Simulation summary

monoclinic ZrO2, Fe dopant on a Zr site, charge -2, spin 2, about C1 symmetry, nucleus: O with 2 Zr at 1.99 to 2.07 Å and 1 Fe at 2.11 Å, 2.11 Å from the atom with the most spin by HSE06 => isotropic hyperfine parameter a for ¹⁷O -9.61 MHz, anisotropic ¹⁷O hyperfine coupling constant b (A∥ = a + 2b) -1.42 MHz, ¹⁷O quadrupole coupling constant -1.01 MHz, EFG asymmetry parameter η 0.28, N↑ − N↓ in the atom's Voronoi cell 0.035 electrons, s-orbital spin population in the atom's PAW sphere 0.004 electrons
monoclinic HfO2 [P21/c], Se on O's site, charge +1, spin 1/2, on the O site with 3 Hf at a mean 2.08 Å, about C1 symmetry, nucleus: O with 4 Hf at 2.13 to 2.32 Å, 2.93 Å from the atom with the most spin by r²SCAN on HSE06 geometries (remark: this charge is never the stable one; in a test radical the isotropic part was over 25% off the all-electron value) => isotropic hyperfine parameter a for ¹⁷O -10.3 MHz, anisotropic ¹⁷O hyperfine coupling constant b (A∥ = a + 2b) -3.15 MHz